Calculated properties

[r²SCAN+rVV10] hydroxyl-covered (111) facet of bixbyite-structured Y₂O₃ carrying 3.1 bridged OH groups per square nanometer, after taking up 2.1 HCl per square nanometer, A = 1.94 nm² per surface cell (remark: a rebuilt layer, which a real surface needn't reach): shift of the vacuum level from the unmodified surface, relative to the potential deep in the slab = 0.26 eV
[r²SCAN+rVV10] reconstructed α-cristobalite SiO₂(101) bearing NH₂, after substitution of 2.5 NH₂/nm² by F, A = 1.63 nm² per surface cell (remark: the surface is metastable, as it has a lower form): shift of the vacuum level from the unmodified surface, relative to the potential deep in the slab = 1.25 eV